Crystal, Space group, Case, Theory, Remark, Result, measured
D019 Mg3Cd, -, "(0001)-oriented surface, thickness t = 7.7 Å", GGA-PBE, -, surface formation energy 0.58 J/m2, -
O2 Si1, No. 82, "(110)-oriented surface, thickness t = 12.3 Å", DFT-LDA, -, CBM depth below vacuum 4.28 eV, "O2 Si1 (amorphous): electron affinity 0.9 eV (300 K, approximate)"
K2GeF6, P-3m1, -, GGA-PBEsol, -, ΔEf -2.78 eV per atom, formation enthalpy -2603 kJ/mol (298 K)
Li1 Na3 O12 V4, No. 5, -, GGA-PBE, doubtful: the cell and its end members may not have kept one structure, excess enthalpy over a mechanical mixture of C2/c NaVO3 and C2/c LiVO3 3.262 meV per atom, -
Al2 C2 Ta3 Ti1, No. 156, "Ge replacing C (next to 6 Ta), 1 out of 8", r²SCAN, -, substitutional energy 5.37 eV, -
fcc Cu, -, -, GGA-PBE, -, density of states within about 0.2 eV of the Fermi energy 0.293 states/eV per atom; average band velocity magnitude at EF 11.26 10⁵ m/s, -
As1 Ga4 P2 Sb1, No. 160, "(11-20)-oriented surface, thickness t = 8.0 Å", r²SCAN, -, computed minimum direct band gap 1.616 eV, -
C7 Si1, No. 111, "neutral vacant C site (site 2 of 3), biaxially strained by -1% in the (001) plane, supercell of 32 atoms, carbon-rich", RPBE, doubtful: it includes the strain energy of another functional's geometry, energy of formation 3.13 eV, -
N1 Y1, No. 225, "(001)-oriented surface, thickness t = 7.2 Å", DFT-LDA, -, average nearest-neighbor distance 2.327 Å; film thickness (nucleus to nucleus) 4.692 Å; minimum nearest-neighbour distance 2.308 Å, -
Fe2 Mn1 Ni1, No. 123, -, DFT-LDA, doubtful, polycrystalline P-wave velocity 6.932 km s⁻¹; shear sound speed (polycrystalline) 3.894 km s⁻¹; elastic-constant Debye temperature TD 598.9 K, -
TaNbTiVO8, Cm, -, GGA-PBEsol, -, ΔEf -2.89 eV per atom, -
Ni3 Ru1 Si8, No. 221, "neutral vacant Si site, 24-site supercell", GGA-PBE, -, average outward breathing displacement of the defect's nearest neighbours -0.003 Å; maximum change in position of a host atom 0.035 Å, -